DFT results

Formula	Case	Method	Remark	²⁹Si isotropic hyperfine coupling constant [MHz]	Silicon-29 dipolar hyperfine coupling constant (A∥ − A_iso)/2 [MHz]
silicon (Si)	C-In pair (C_{i}–In_{Si}), charge 0, spin 1/2, about Cs symmetry, nucleus: Si with 4 Si at 2.33 to 2.36 Å, 3.41 Å from the atom with the most spin, mean of 2 alike	r²SCAN on HSE06 geometries	sensitive to the k-mesh; the isotropic part lacks core polarization	-29.7	-5.57